Simulation summary

[DFT-HSE06] cadmium beryllium selenide CdBeSe₂ in I4̄2d: theoretical E_g (direct) = 2.81 eV, theoretical band gap with SOC = 2.69 eV